crystal & symmetry & case & theory & remark & result \\
\hline
4H-silicon carbide & - & Cd-on-Si substitution, lowest-energy configuration for each charge state & DFT-HSE06 & not checked against measurements & lowest eigenvalue of the elastic dipole tensor in charge state 0 (positive for lattice expansion) 12.0 eV; second-largest principal component of the elastic dipole tensor for charge state 0 (positive if the defect expands the lattice) 12.0 eV; largest principal value of the elastic dipole tensor in charge state 0 (positive for lattice expansion) 20.5 eV \\
IGZO & P2/m & complex of a Ga vacancy and a Si-on-Ga substitution, cation-ordered structure, lowest-energy configuration for each charge state & DD-r2SCAN & not checked against measurements & lowest principal value of the force dipole tensor at defect charge q = -2, Fermi level at the top of the valence band (positive when it dilates the crystal) -3.7 eV; middle eigenvalue of the elastic dipole tensor, charge state -2, EF at the valence band maximum (positive for lattice expansion) 3.0 eV; largest principal elastic dipole component, q = -2, Fermi level referenced to and set at the VBM (positive sign for lattice dilation) 8.4 eV \\
gallium nitride & - & complex of an O-on-N substitution and a Ge-on-Ga substitution, lowest-energy configuration for each charge state & DFT-HSE06 & not checked against measurements & lowest eigenvalue of the elastic dipole tensor in charge state 0 (positive for lattice expansion) 1.2 eV; second-largest principal component of the elastic dipole tensor for charge state 0 (positive if the defect expands the lattice) 2.3 eV; largest principal value of the elastic dipole tensor in charge state 0 (positive for lattice expansion) 13.1 eV \\
beta-silicon nitride & - & Tc-on-Si substitution, lowest-energy configuration for each charge state & DFT-r2SCAN & the supercell may bias an open shell's anisotropy; not checked against measurements & lowest eigenvalue of the elastic dipole tensor in charge state 0 (positive for lattice expansion) 6.1 eV; second-largest principal component of the elastic dipole tensor for charge state 0 (positive if the defect expands the lattice) 14.1 eV; largest principal value of the elastic dipole tensor in charge state 0 (positive for lattice expansion) 17.2 eV \\
alpha-alumina & R3̄c & complex of a C-on-Al substitution and a C-on-Al substitution, lowest-energy configuration for each charge state & HSEsol & the supercell may bias an open shell's anisotropy; not checked against measurements & lowest principal value of the force dipole tensor at defect charge q = +3, Fermi level at the top of the valence band (positive when it dilates the crystal) -11.2 eV; middle eigenvalue of the elastic dipole tensor, charge state +3, EF at the valence band maximum (positive for lattice expansion) -5.9 eV; largest principal elastic dipole component, q = +3, Fermi level referenced to and set at the VBM (positive sign for lattice dilation) 36.8 eV \\
ordered Hf₀.₅Zr₀.₅O₂ & Pc & Co in an interstitial position, ordered alloy, lowest-energy configuration along the migration path & DFT-HSE06 & a rival form or path lies close; the supercell may bias an open shell's anisotropy; not checked against measurements & lowest eigenvalue of the elastic dipole tensor in charge state 0 (positive for lattice expansion) 9.8 eV; second-largest principal component of the elastic dipole tensor for charge state 0 (positive if the defect expands the lattice) 11.4 eV; largest principal value of the elastic dipole tensor in charge state 0 (positive for lattice expansion) 14.3 eV \\
wurtzite AlN & P63mc & vacancy of Al next to interstitial H, in its lowest form at each charge & DFT-r2SCAN & the spin is unsure; not checked against measurements & lowest eigenvalue of the elastic dipole tensor in charge state 0 (positive for lattice expansion) 3.3 eV; second-largest principal component of the elastic dipole tensor for charge state 0 (positive if the defect expands the lattice) 3.6 eV; largest principal value of the elastic dipole tensor in charge state 0 (positive for lattice expansion) 6.1 eV \\
silicon & - & substitutional Y dopant, lowest-energy configuration for each charge state & HSEsol & - & lowest principal value of the force dipole tensor at defect charge q = -1, Fermi level at the top of the valence band (positive when it dilates the crystal) 3.9 eV; middle eigenvalue of the elastic dipole tensor, charge state -1, EF at the valence band maximum (positive for lattice expansion) 5.7 eV; largest principal elastic dipole component, q = -1, Fermi level referenced to and set at the VBM (positive sign for lattice dilation) 5.7 eV \\
ferroelectric orthorhombic hafnium oxide & - & complex of an O vacancy and a Mg-on-Hf substitution, lowest-energy configuration for each charge state & DD-r2SCAN & the supercell may bias an open shell's anisotropy; not checked against measurements & lowest principal value of the force dipole tensor at defect charge q = -1, Fermi level at the top of the valence band (positive when it dilates the crystal) -3.8 eV; middle eigenvalue of the elastic dipole tensor, charge state -1, EF at the valence band maximum (positive for lattice expansion) 1.7 eV; largest principal elastic dipole component, q = -1, Fermi level referenced to and set at the VBM (positive sign for lattice dilation) 4.1 eV \\
baddeleyite (zirconia) & - & complex of H in an interstitial position and F in an interstitial position, lowest-energy configuration for each charge state & DFT-HSE06 & the supercell may bias an open shell's anisotropy; not checked against measurements & lowest principal value of the force dipole tensor at defect charge q = +1, Fermi level at the top of the valence band (positive when it dilates the crystal) -1.1 eV; middle eigenvalue of the elastic dipole tensor, charge state +1, EF at the valence band maximum (positive for lattice expansion) 3.0 eV; largest principal elastic dipole component, q = +1, Fermi level referenced to and set at the VBM (positive sign for lattice dilation) 9.0 eV \\
bixbyite In2O3 & Ia-3 & Rh on In's site, in its lowest form at each charge & DFT-HSE06 & the supercell may bias an open shell's anisotropy; not checked against measurements & lowest principal value of the force dipole tensor at defect charge q = +2, Fermi level at the top of the valence band (positive when it dilates the crystal) -7.0 eV; middle eigenvalue of the elastic dipole tensor, charge state +2, EF at the valence band maximum (positive for lattice expansion) -4.1 eV; largest principal elastic dipole component, q = +2, Fermi level referenced to and set at the VBM (positive sign for lattice dilation) -1.4 eV \\
α-quartz silica & - & P in an interstitial position, in the energetically most favorable arrangement on its migration route & DFT-HSE06 & a rival form or path lies close; not checked against measurements & lowest principal value of the force dipole tensor at defect charge q = -1, Fermi level at the top of the valence band (positive when it dilates the crystal) -0.2 eV; middle eigenvalue of the elastic dipole tensor, charge state -1, EF at the valence band maximum (positive for lattice expansion) 10.6 eV; largest principal elastic dipole component, q = -1, Fermi level referenced to and set at the VBM (positive sign for lattice dilation) 13.8 eV \\
monoclinic gallium oxide & - & complex of a Ga vacancy and a Sn-on-Ga substitution, in the energetically most favorable arrangement on its migration route & DFT-HSE06 & depends on the cell's size; not checked against measurements & lowest principal value of the force dipole tensor at defect charge q = -2, Fermi level at the top of the valence band (positive when it dilates the crystal) -1.1 eV; middle eigenvalue of the elastic dipole tensor, charge state -2, EF at the valence band maximum (positive for lattice expansion) 9.3 eV; largest principal elastic dipole component, q = -2, Fermi level referenced to and set at the VBM (positive sign for lattice dilation) 17.4 eV \\